{"compound": "Sc3Pd4Zn", "space_group": "R-3m", "method": "r²SCAN", "interband ε2 (0.5 eV)": 90, "interband ε2 (0.75 eV)": 33, "interband ε2 (1 eV)": 17, "interband ε2 (1.25 eV)": 9.6, "interband ε2 (1.5 eV)": 6.8, "interband ε2 (2 eV)": 5.6}
{"compound": "BaSrCuZn", "space_group": "R3m", "method": "r2SCAN+rVV10", "interband ε2 (0.5 eV)": 55, "interband ε2 (0.75 eV)": 44, "interband ε2 (1 eV)": 35, "interband ε2 (1.25 eV)": 27, "interband ε2 (1.5 eV)": 16, "interband ε2 (2 eV)": 6.2}
{"compound": "SrZn3", "space_group": "Pmmn", "method": "r²SCAN", "interband ε2 (0.5 eV)": 56, "interband ε2 (0.75 eV)": 43, "interband ε2 (1 eV)": 31, "interband ε2 (1.25 eV)": 19, "interband ε2 (1.5 eV)": 16, "interband ε2 (2 eV)": 11}
{"compound": "FeNi2InN", "space_group": "P4/mmm", "method": "r²SCAN", "interband ε2 (3 eV)": 14, "interband ε2 (5 eV)": 13}
{"compound": "AlB", "space_group": "R3m", "method": "r²SCAN", "interband ε2 (3 eV)": 9.1, "interband ε2 (5 eV)": 3.2}
{"compound": "IrZn2Al", "space_group": "I4/mmm", "method": "r²SCAN", "interband ε2 (0.5 eV)": 9.0, "interband ε2 (0.75 eV)": 8.4, "interband ε2 (1 eV)": 7.6, "interband ε2 (1.25 eV)": 6.0, "interband ε2 (1.5 eV)": 6.8, "interband ε2 (2 eV)": 13}
{"compound": "Ag6Zn6Ga", "space_group": "P6/mmm", "method": "r²SCAN", "interband ε2 (0.5 eV)": 79, "interband ε2 (0.75 eV)": 75, "interband ε2 (1 eV)": 71, "interband ε2 (1.25 eV)": 51, "interband ε2 (1.5 eV)": 41, "interband ε2 (2 eV)": 20}
{"compound": "Ni2HfAl", "space_group": "P63/mmc", "method": "r²SCAN", "interband ε2 (0.5 eV)": 21, "interband ε2 (0.75 eV)": 27, "interband ε2 (1 eV)": 27, "interband ε2 (1.25 eV)": 20, "interband ε2 (1.5 eV)": 16, "interband ε2 (2 eV)": 12}